Computed values

When an atomically thin sheet of W₂Mo₃S₉Se [Cm] (2 layers) is calculated with rVV10 (remark: doubtful), the conduction band minimum below the vacuum level is 4.22 eV.
We ran HISS on a (110)-oriented Sr₃CaS₄ surface [P4/mmm] (11.8 Å film) and found that its conduction band minimum below the vacuum level is 1.56 eV.
We ran HSE06+D3 on an atomically thin sheet of Sn₄GeS₅Se₅ [Cm] (2 layers) (remark: doubtful) and found that its conduction band minimum below the vacuum level is 5.54 eV.
When Se substituting for S (3-fold site) in a sheet of Sc2S3 (1 in 21) is calculated with PBEsol, the conduction band minimum below the vacuum level is 5.12 eV.
When a (11-20)-oriented CaCdPH surface [P6₃mc] (8.4 Å film) is calculated with r²SCAN+D3(BJ)-ATM, the conduction band minimum below the vacuum level is 2.61 eV.
We ran vdW-DF on a (001)-oriented Lu₂TiO₅ surface [Cmcm] (15.4 Å film) and found that its conduction band minimum below the vacuum level is 1.25 eV.
We ran optB88-vdW on a (001)-oriented Sr₂SnS₃ surface [C2/c] (7.9 Å film) and found that its conduction band minimum below the vacuum level is 1.87 eV.
When the (110) surface of HgGeSe [Pmn21] (13.3 Å film) is calculated with HSE06, the conduction band minimum below the vacuum level is 4.42 eV.
We ran HSE06 on a (100)-oriented MgCd₄O₅ surface [I-4] (7.8 Å film) and found that its conduction band minimum below the vacuum level is 5.03 eV.
We ran rVV10 on an atomically thin sheet of MgSnGe₂O₆ [R3] (3 layers) (remark: doubtful) and found that its conduction band minimum below the vacuum level is 2.76 eV.
We ran rVV10 on an atomically thin sheet of Mg₂MnI₆ [P-31m] (1 layer) and found that its conduction band minimum below the vacuum level is 4.20 eV.
When the (11-20) surface of Sn2Ge3Se2Te3 [R3m] (4.2 Å film) is calculated with HISS, the conduction band minimum below the vacuum level is 3.81 eV.
When a (010)-oriented InMnF₃ surface [Ama2] (13.5 Å film) is calculated with HISS (remark: not the ground state), the conduction band minimum below the vacuum level is 2.26 eV.
We ran r2SCAN on a (11-20)-oriented PbSnTe₂ surface [R3m] (6.6 Å film) and found that its conduction band minimum below the vacuum level is 3.89 eV.
When a (100)-oriented BaZrN₂ surface [P4/nmm] (4.1 Å film) is calculated with LDA, the conduction band minimum below the vacuum level is 1.68 eV.
When the (110) surface of HC2N3 [Cmc21] (3.9 Å film) is calculated with r2SCAN, the conduction band minimum below the vacuum level is 3.75 eV.